DFT results

1. HoSI (Pmmn), nanosheet, 1-layer slab: rVV10 magnetic moment per atom 1.3 μB/atom
2. ZrTiCu, (110) thin film, about 9 Å thick, with silver in place of the outermost copper: HISS magnetic moment per atom 0.4 μB/atom
3. UPtSn (P6̄2m): PBEsol+D3(BJ)-ATM magnetic moment per atom 0.9 μB/atom
4. Fe4Ni5 (I4/mmm), (100) surface, 11.3 Å film: HSE06 magnetic moment per atom 1.8 μB/atom
5. BaMnP2Se8 (P-3), (10-10) surface, 15.8 Å film: HISS magnetic moment per atom 0.2 μB/atom
6. Co₃AgAl₄ (Im3̄m): r2SCAN-L magnetic moment per atom 0.2 μB/atom
7. Hf3VS2Se6 (Cm): HSE06+D3(BJ) magnetic moment per atom 0.1 μB/atom
8. Co₂Pt (110) surface (I4/mmm), 3.7 Å thin film: PBEsol magnetic moment per atom 1.5 μB/atom